Simulation summary

## PbCd₃S₄ (Pm)
HISS results
calculated largest spacing between adjacent energy levels near the Fermi level: 2.116 eV
calculated energy gap between occupied and unoccupied states: 2.116 eV

## Hf₂TiIr₂PdZnIn₂ (Amm2)
DFT-PBEsol results
R(589 nm): 53.45 %
optical constant n at 589 nm: 3.406
imaginary part of the refractive index at 589 nm: 3.139
optical constant n at 193 nm: 1.473
imaginary part of the refractive index at 193 nm: 2.177

## RbLiCd3O4 (Cm), (010) surface, 7.3 Å film
DFT-HSE06 results
E_vac − E_VBM: 5.37 eV

## SrMg₂Ti₂O₇ (Imm2), neutral magnesium on the titanium site, relative to the pure elements, supercell of 24 atoms
SevenNet-l3i5 (machine-learned potential) results
energy of formation: 5.82 eV

## Sc₅AuAl₄ (P4/mmm), neutral scandium-site vacancy (site 2 of 3), relative to the pure elements, supercell of 40 atoms
MACE-MPA-0 (machine-learned potential) results
energy of formation: 1.52 eV

## Pb5STe4 (C2/m), (010) surface, 6.7 Å film
rev-vdW-DF2 results
remark: doubtful: it includes the strain energy of another functional's geometry
specific surface energy: 0.58 J/m^2

## Al₂In₂BN₂As₃ (Pm)
DFT-HSE06 results
remark: doubtful: it includes the strain energy of another functional's geometry
E_form: -0.19 eV per atom

## SrMgPdSi2 (I-4m2), Pt substituting for Pd, 1 in 5
DFT-HSE06 results
density of states within about 0.4 eV of the Fermi energy: 0.274 states/eV per atom